Relaxed structures from a DFT study of RhCp(CO)2 adsorbed on Rh(211) precovered with 7.9 O per nm²

They can include metastable forms and reference structures, such as a clean host or a free molecule. Learned potentials proposed many of the starting structures, and made any amorphous part.

A slab (O14Rh120), relaxed in rev-vdW-DF2 with the first 60 atoms held:
134
Lattice="13.4753 0 0 -2.6951 13.2031 0 0 0 27.5" pbc="T T F"
Rh 6.738 0 6
Rh -0.27 1.32 6
Rh 6.199 2.641 6
Rh -0.808 3.961 6
Rh 5.66 5.281 6
Rh -1.347 6.601 6
Rh 5.121 7.922 6
Rh -1.887 9.242 6
Rh 4.582 10.562 6
Rh -2.426 11.883 6
Rh 2.156 0.44 6.778
Rh 8.624 1.76 6.778
Rh 1.617 3.081 6.778
Rh 8.085 4.401 6.778
Rh 1.078 5.721 6.778
Rh 7.546 7.042 6.778
Rh 0.539 8.362 6.778
Rh 7.007 9.682 6.778
Rh 0 11.002 6.778
Rh 6.468 12.323 6.778
Rh 11.05 0.88 7.556
Rh 4.043 2.2 7.556
Rh 10.511 3.521 7.556
Rh 3.504 4.841 7.556
Rh 9.972 6.161 7.556
Rh 2.965 7.482 7.556
Rh 9.433 8.802 7.556
Rh 2.426 10.122 7.556
Rh 8.894 11.443 7.556
Rh 1.887 12.763 7.556
Rh 0 0 8.334
Rh 6.468 1.32 8.334
Rh -0.539 2.641 8.334
Rh 5.929 3.961 8.334
Rh -1.078 5.281 8.334
Rh 5.39 6.601 8.334
Rh -1.617 7.922 8.334
Rh 4.851 9.242 8.334
Rh -2.156 10.562 8.334
Rh 4.312 11.883 8.334
Rh 8.894 0.44 9.112
Rh 1.887 1.76 9.112
Rh 8.355 3.081 9.112
Rh 1.347 4.401 9.112
Rh 7.816 5.721 9.112
Rh 0.808 7.042 9.112
Rh 7.277 8.362 9.112
Rh 0.27 9.682 9.112
Rh 6.738 11.002 9.112
Rh -0.269 12.323 9.112
Rh 4.312 0.88 9.89
Rh 10.78 2.2 9.89
Rh 3.773 3.521 9.89
Rh 10.241 4.841 9.89
Rh 3.234 6.161 9.89
Rh 9.702 7.482 9.89
Rh 2.695 8.802 9.89
Rh 9.163 10.122 9.89
Rh 2.156 11.443 9.89
Rh 8.624 12.763 9.89
Rh 5.655 5.284 10.645
Rh 11.579 9.237 10.646
Rh 11.045 11.89 10.624
Rh 4.022 13.195 10.62
Rh 13.193 1.318 10.654
Rh 6.197 2.635 10.659
Rh -0.807 3.954 10.663
Rh -1.348 6.601 10.664
Rh 5.124 7.929 10.658
Rh 4.576 10.564 10.662
Rh 2.146 0.446 11.377
Rh 8.604 1.752 11.422
Rh 1.628 3.099 11.396
Rh 1.068 5.72 11.431
Rh 7.545 7.036 11.415
Rh 0.537 8.347 11.407
Rh 7.002 9.676 11.426
Rh -0.024 10.987 11.393
Rh 6.448 12.33 11.433
Rh 8.068 4.401 11.452
Rh 8.895 11.431 12.149
Rh 11.028 0.893 12.199
Rh 4.023 2.213 12.173
Rh 10.522 3.532 12.179
Rh 3.498 4.835 12.212
Rh 9.976 6.16 12.199
Rh 2.967 7.47 12.189
Rh 9.41 8.789 12.177
Rh 2.405 10.108 12.162
Rh 1.848 12.769 12.175
Rh 6.403 1.32 13.023
Rh 12.903 2.605 13.013
Rh 5.941 3.921 12.994
Rh 12.377 5.287 13.026
Rh 5.359 6.582 13.028
Rh 11.796 7.937 13.045
Rh 4.821 9.255 13.013
Rh 11.298 10.583 12.97
Rh 4.255 11.865 12.995
Rh 10.77 13.163 13.009
Rh 1.851 1.684 13.714
Rh -0.306 12.341 13.699
Rh 8.302 3.074 13.757
Rh 7.79 5.644 13.818
Rh 0.25 9.765 13.757
Rh 6.756 11.013 13.826
Rh 8.851 0.403 14.021
Rh 1.401 4.316 14.145
Rh 0.807 7.092 14.138
Rh 7.237 8.366 14.163
Rh 2.052 11.432 14.424
Rh 8.698 12.722 14.406
O 6.892 0.017 14.452
Rh 4.215 0.811 14.522
Rh 3.309 6.172 14.535
Rh 2.712 8.926 14.489
Rh 9.271 10.172 14.459
Rh 10.811 2.142 14.566
Rh 3.946 3.482 14.586
Rh 10.298 4.817 14.648
Rh 9.734 7.487 14.551
O 0.458 2.648 14.698
O -0.132 5.454 14.702
O 6.333 6.665 14.72
O -0.676 8.324 14.696
O 5.739 9.549 14.716
O 8.913 1.982 15.25
O 6.975 12.319 15.325
O 8.972 5.901 15.476
O 11.3 3.61 15.642
O 2.747 4.63 15.624
O 2.184 7.467 15.596
O 8.641 8.777 15.599
O 4.391 2.09 15.84
